First-principles data

| Crystal | System | Functional | Remark | Result |
|---|---|---|---|---|
| α-In2Se3-structured In2S3 single layer | relaxed from a polar start, fourfold metal below and sixfold above | PBEsol with spin-orbit coupling | not checked against measurements; another form is lower than the polar one | valence band maximum at 0.29 of the way from Γ to M relative to the upper vacuum level -7.021 eV; conduction band minimum at Γ relative to the top vacuum level -5.844 eV |
| Ru(0001) with 1 ML of H in fcc sites | surface Ru atom (bonded to H and 9 Ru, and to O of the adsorbate; level with the adsorbate-free surface's top heavy atom; one of 3 alike) beside adsorbed atomic O, surface coverage 0.99 nm⁻² | r²SCAN+rVV10 | at best metastable, as a reacted form is lower; a bond of the surface opens | bond distance R(Ru–H) 1.88 Å; Ru-Ru bond length (min) 2.60 Å; Ru-Ru bond length (max) 2.74 Å; length of the Ru-O bond to the adsorbed species 1.99 Å |